Computed values

Task: estimate the HSE06-D3(BJ)//r²SCAN+rVV10 result for the reaction C2H3O2* + H2O → AcOH + OH* at a full inhibitor layer of acetic acid (bound by AcOH + OH* → C2H3O2* + H2O; 6.7 per nm²) on amorphous HfO2 with 6.7 OH per nm² (1.19 nm² cell) (remark: r2SCAN+rVV10 missed its lab check on layers' densities and losses; one patch of a glass that a learned potential made).
Answer: E(adsorbed products) − E(separated reactants) 0.29 eV, energy of the separated products relative to the separated reactants 0.97 eV and E_des of the gaseous product 0.68 eV